{"formula": "a-InGaZnO4", "case": "O atom (neighbours Ga at 1.85 Å (which has 4 O), Ga at 1.86 Å (4 O), In at 2.13 Å (4 O); 2.95 Å from the defect) at an O vacancy (charge 0; the missing O was bonded to 3 In and 1 Ga; nearest metals In at 1.5 Å, In at 2.1 Å, Ga at 2.5 Å, In at 2.8 Å and Ga at 3.5 Å)", "xc": "HSE06 ΔSCF on r2SCAN geometries", "remark": "not checked against measurements; a learned potential made the glass", "core-electron binding energy shift ΔCEBE of O 1s from the O mean in the defect-free film [eV]": 0.37}